Calculations on the (10-10) surface of Ti2NbAl3 (P-3m1) (7.8 Å film) with PBEsol yield an E_vac − EF of 4.10 eV.
Calculations on a two-dimensional structure of NbCrS4 (Cm) (1 layer) with PBE yield an E_vac − EF of 6.00 eV.
With PBE+D3(BJ), we obtain for a two-dimensional structure of NbVAs2Br2 (Cm) (1 layer) (remark: doubtful) an E_vac − EF of 4.04 eV.
With PBEsol, we obtain for the (001) facet of osbornite (TiN) (18.9 Å film) an E_vac − EF of 2.96 eV. In the lab, TiN (Fm-3m) shows a work function of 3.74 eV (approximate value).
Calculations on the (110) surface of InBi (F-43m) (12.1 Å film) with PBEsol yield an E_vac − EF of 4.15 eV.
With PBEsol, we obtain for an AlGa(010) slab (Cm) (7.4 Å film) an E_vac − EF of 4.18 eV.
Calculations on a sheet of Sb2GaP2As (Cm) (2 layers) with PBE+D3(BJ) (remark: doubtful) yield an E_vac − EF of 4.01 eV.
Calculations on a MnP-type PtSi(001) slab (14.8 Å film) with PBEsol yield an E_vac − EF of 4.80 eV. Measurements on PtSi (Pnma) find a work function of 5.4 eV (approximate mid-value of reported values).